According to DFT-PBEsol, cubic NbCo2Pt [#225] has a formation energy from the elements of -0.15 eV per atom.
At the SevenNet-l3i5 (machine-learned potential) level, trigonal Sm2O2Se [#164] shows a formation energy from the elements of -3.06 eV per atom.
According to MS2, trigonal Ga2AlAs2Sb [#156] (remark: doubtful: it includes the strain energy of another functional's geometry) has a formation energy from the elements of -0.29 eV per atom.
According to DFT-PBEsol, rhombohedral Zr5Zn2C3 [#166] has a formation energy from the elements of -0.64 eV per atom.
At the optB88-vdW level, trigonal GeSeTe [#156] shows a formation energy from the elements of -0.06 eV per atom.
At the MS1 level, orthorhombic Ni7Ge [#25] (remark: doubtful: it includes the strain energy of another functional's geometry) shows a formation energy from the elements of -0.10 eV per atom.
At the DFT (LDA) level, rhombohedral ordered CdAl0.5In1.5O4 [#166] (remark: doubtful: it includes the strain energy of another functional's geometry) shows a formation energy from the elements of -1.89 eV per atom.
At the LAK level, tetragonal SrCu2O4 [#88] (remark: doubtful: it includes the strain energy of another functional's geometry) shows a formation energy from the elements of -1.59 eV per atom.